DFT results

PBEsol gives TiSi2 (P6222) (C40 structure, in tension along [10-10], other stresses relaxed) (remark: the same calculation in r2SCAN missed its lab check) a theoretical tensile strength, taken at the first true-stress peak of 24.4 GPa.
r²SCAN predicts that the V_Ru–Cl complex in RuTi (Pm-3m) (chlorine with 4 Ti and 1 Ru in its coordination shell) (remark: not checked against measurements) has a binding energy Eb between the vacancy and the Cl interstitial (zero-point vibrations omitted, positive if binding is favourable) of 4.60 eV and an interstitial Cl–vacancy binding energy including zero-point energy (positive = attractive) of 4.62 eV.
r2SCAN molecular dynamics gives the recoil ejection of Si from the surface of reconstructed β-Si3N4(0001) without any termination (25° off-normal (outward) kick at a random open azimuth to the Si with 3 Si-N bonds to the surface, height 0.66 Å below the highest atom, 19.74 eV, one trajectory, 1.50 nm² cell, 0 K) a polar emission angle of SiN on clearing the surface of 58 degrees, an in-plane translational energy of SiN on leaving the surface of 2.51 eV, an internal (rotational + vibrational) kinetic energy of the ejected SiN as it comes clear of 1.63 eV, an E_kin of the slab at the instant the ejected SiN clears the surface of 1.80 eV and a maximum substrate atom displacement at the moment of SiN escape of 0.72 Å.
rev-vdW-DF2 gives solid Al2(NMe2)4(Me)2 (molecular crystal, P21/c, Z = 4 per primitive cell, hypothetical packing taken from the Ga analogue, ordered model of a disordered structure) a lowest optical phonon frequency ω_opt(Γ) of 23 cm⁻¹.
ωB97M-V//r2SCAN+rVV10 predicts that trifluoroacetylacetone (enol) adsorbed on Si(111), with one H on each top Si atom (coverage 0.87 per nm², reacted: C5H6O2F3 (with H from the surface, on Si), 1 O-H bond opened and 1 O-H bond formed) (remark: not checked against measurements; other products may be lower) has an adsorption energy with surface reaction, referenced to the gas-phase molecule (exothermic negative) of -1.67 eV.
optB88-vdW//rev-vdW-DF2 predicts that the reaction Sc(N(CH3)2)3* → Sc(CH3NCH2)(N(CH3)2)2* + H* on Al/Sc-terminated Al3Sc(111) precovered with 15.3 Al per nm² (2.03 nm² of surface per periodic cell) (remark: the same calculation in rev-vdW-DF2 missed its lab check on clean surfaces' barriers; the surface itself rearranges; an adsorbed state may be short-lived; the barrier may be far too high, as the path may not begin at the reactant's lowest pose; only an estimate, as no saddle converged) has a forward barrier Ea,fwd, referenced to the adsorbed reactant of 1.32 eV.
ωB97M-V/SMD//B3LYP-D4 predicts that the first transition state in the aqueous cleavage of the Si-O bond of SiF3-OGa(OH)2(H2O) (a cluster model of a silicate of Ga) by acid hydrolysis with H3O⁺ (3 further explicit waters, etchant at 1 mol/L, associative path; at this point: Si-O forms) has a Si-O Wiberg bond order (bond to the leaving group) of 0.88, an IAO atomic charge at the Si centre of 2.06 e, a q_IAO(leaving O) of -1.01 e and a Wiberg bond order (WBO) of the forming silicon–oxygen bond of 0.14.
r2SCAN on HSE06 geometries predicts that a Ga_C center in cubic diamond (C) (charge 0, spin 1/2, about C3v symmetry, nucleus: C with 4 C at 1.53 to 1.54 Å, 3.72 Å from the atom with the most spin, mean of 3 alike) (remark: in a test radical the isotropic part was over 25% off the all-electron value) has a ¹³C Fermi contact term a of 3.61 MHz and an anisotropic ¹³C HFC A_aniso (A∥ = A_iso + 2A_aniso) of 1.54 MHz.
rev-vdW-DF2 gives the band of the Hf-N stretch of N bonded to two C and Hf (mixed with the skeletal bend at N bonded to two C and Hf; the lower in wavenumber of 2 such; one mode per cell) at the reacting site after the step O-H* + HfCp(NMe2)3 → O-Hf(C5H5)(NMe2)2* + HNMe2 on low-cristobalite SiO2(101) (single-silanol coverage: 4.9 nm⁻²) (cell covering 1.6 square nanometres) (remark: such values missed their lab check in r2SCAN+rVV10; the product may have lower forms) a harmonic frequency of 479 cm⁻¹.
LAK on r2SCAN geometries predicts that an O atom (bonded to 3 Zn; 2.80 Å from the defect) at an O vacancy holding two H (charge 0; as two H on metals; the missing O was bonded to 1 Ga and 3 Zn; nearest metals Zn at 1.6 Å, Ga at 2.0 Å, Zn at 2.2 Å, Zn at 2.3 Å and Ga at 3.3 Å) in gallium zinc oxide (amorphous, 1 Ga per 5 Zn) (remark: such values missed their lab check; a learned potential made the glass) has a ¹⁷O quadrupolar coupling constant C_Q of 4.06 MHz.
r²SCAN predicts that an N vacancy near the interface of pseudomorphic Al0.25Ga0.75N on GaN(0001) (0.9 Å into the GaN from interface 2, the N face, (000-1), of GaN against Al0.25Ga0.75N, total charge +1, reaction: the N vacancy + H2 → 2 H on its cations) (remark: one path at one site in one model; the H2 is bound to the site; not checked against measurements) has a forward activation energy of 0.15 eV, a reverse reaction barrier of 1.85 eV and a reaction energy of -1.70 eV.
rev-vdW-DF2//r2SCAN+rVV10 gives HCOOH on hydroxylated β-Ga2O3(010) with 5.8 nm⁻² terminal and 5.8 nm⁻² bridging OH (coverage 0.73 per nm², reacted: split into CHO2 (on Ga) and H (on O), 1 O-H bond opened) (remark: not checked against measurements; other products may be lower) an adsorption energy with surface reaction, referenced to the gas-phase molecule (exothermic negative) of -1.19 eV.